Calculated properties

Task: estimate the r²SCAN+rVV10 result for monoclinic (P21/c) Hf0.5Zr0.5O2 with La on 12.5% of the cation sites and compensating vacancies on 3.12% of the O sites (clamped to the polar phase's (001) plane at +2% biaxial strain, in its own lowest orientation, one quasi-random Hf14Zr14La4O62 cell).
Answer: mean net Bader charge of La 2.15 e, mean net Bader charge of Hf 2.71 e, mean net Bader charge of Zr 2.67 e and mean net Bader charge of O -1.35 e

Task: estimate the LC-ωPBE-D3(BJ)/SMD//B3LYP-D4 result for the aqueous cleavage of the Si-N bond of Si(OPO(OH)2)(OH)2-NHSiH3 (a cluster model of nitride in phosphoric acid) by H3PO4 (3 further explicit waters, etchant at 1 mol/L, associative path) (remark: this method missed its lab check; ωB97M-V's Si-N barriers are far below those from measured etch rates).
Answer: maximum Gibbs energy rise from the reactants or any minimum to a later transition state at 25 °C 34.5 kJ/mol and base-10 logarithm of the per-bond Eyring rate in s⁻¹ at 25 °C and an etchant concentration of 1 mol L⁻¹ 6.8

Task: estimate the ωB97M-V//ωB97X-D3(BJ) result for the gas-phase DI process e⁻ + CF₃OCH₃ → 2e⁻ + CF₃⁺ + OCH₃ (parent molecule: methyl trifluoromethyl ether).
Answer: thermodynamic threshold energy at 0 K 13.38 eV

Q: What does r²SCAN ΔSCF on r²SCAN+rVV10 geometries give for a Sn atom (bonded to 4 N, and to N of the surface) of intact adsorbed Sn(NMe2)4 on amorphous Si3N4 with 4.3 NH2 and 4.3 NH per nm² (coverage 0.86 per nm²) (remark: its lab check passed, but had no case like this; one small patch, and a learned potential made the glass; the surface is metastable, as it has a lower form; partly dissociated, with a bond stretched by over 18%; its calibration, in a metal, may not carry over; a bond of the surface opens; less sure, as electrons probably drifted into a level that the hole pulls down)?
A: The Sn 3d5/2 BE (vs. E_vac of the adsorbate-free surface, one-point calibration to experiment) is 490.98 eV.

Task: estimate the DFT (r2SCAN) result for interstitial H in amorphous In-Ga oxide (In:Ga = 1:5) (charge -1, with H bonded to Ga at 1.61 Å, and 2.51 Å from the nearest O) (remark: a learned potential made the glass; this method's wavenumbers just missed their lab check).
Answer: frequency of the highest harmonic H mode 1723 1/cm and Bader charge on H -0.46 e

Q: What does B3LYP-D4/C-PCM with no outer waters give for the neutral complex [Zr(H₂PO₂)(OH)₃(H₂O)₂] in water (distorted octahedral, singlet, ligand bound by 1 O; ligand, in any protonation state: hypophosphite)?
A: The interatomic distance from Zr to the ligand's O donor atom is 2.144 Å, the shortest bond distance r(Zr–OH) is 1.998 Å, the longest Zr–O(hydroxide) bond length is 2.004 Å, the shortest Zr–OH2 bond length is 2.328 Å and the longest Zr–OH2 bond length is 2.366 Å.

Q: What does ωB97M-V//ωB97X-D3(BJ) give for the gas-phase dissociation GaMe(SH)⁻ → GaMe + SH⁻ (remark: not checked against measurements)?
A: The energy of dissociation at 0 K is 1.40 eV.

Q: What does ωB97M-V//r²SCAN+rVV10 give for the reaction Mg* + Htfac(g) → Mg(tfac)* + H* (on O) (tfac = trifluoroacetylacetonate) at a top Mg atom (originally bonded to 5 O) on clean MgO(100) slab (cell area 1.41 nm²) (remark: not checked against measurements)?
A: The ligand-uptake reaction energy is -1.81 eV.

Task: estimate the r²SCAN+rVV10//rev-vdW-DF2 result for the elementary step *Ti(NH₂)Cl₃ → *Ti(HCl)(NH)Cl₂ on the N/Ti-terminated (100) surface of TiN (remark: this method puts whole depositions too far uphill).
Answer: ΔrE for separately adsorbed species 2.62 eV

Task: estimate the scalar-relativistic r²SCAN result for an isolated pair of neutral Mn and Zn atoms (lowest electronic state found, spin-unrestricted) (remark: spin-contaminated, so the true ground state's may differ).
Answer: N↑ − N↓ at 1.1 Å separation 1, N↑ − N↓ at 1.2 Å separation 1, N↑ − N↓ at 1.3 Å separation 3, N↑ − N↓ at 1.4 Å separation 3, N↑ − N↓ at 1.5 Å separation 3 and N↑ − N↓ at 1.8 Å separation 5

Task: estimate the CCSD(T)//ωB97X-D3(BJ) result for gaseous BMe2(SiCl3) (name: dimethyl(trichlorosilyl)borane) (remark: not checked against measurements).
Answer: vertical ionization energy 10.18 eV, adiabatic ionization potential 9.24 eV, vertical electron affinity (VEA) 0.37 eV, adiabatic electron affinity 1.02 eV and VDE (anion) 1.56 eV

Q: What does harmonic transition-state theory on RPBE//rev-vdW-DF2 give for the reaction Zn(C2H5)2F* + MoF5* → Mo(C2H5)F5* + Zn(C2H5)F* on Mo(110) (remark: a bond is so stretched that an adsorbate may be little more than its pieces; the barrier may be far too high, as the path may not begin at the reactant's lowest pose; only an estimate, as no saddle converged; a reactant or product has no intact minimum)?
A: The base-10 logarithm of the per-site forward rate constant in s⁻¹ at 200 °C and unit coverages is -0.1, the base-10 logarithm of the per-site forward rate constant in s⁻¹ at 300 °C and unit coverages is 2.1 and the base-10 logarithm of the per-site forward rate constant in s⁻¹ at 400 °C and unit coverages is 3.7.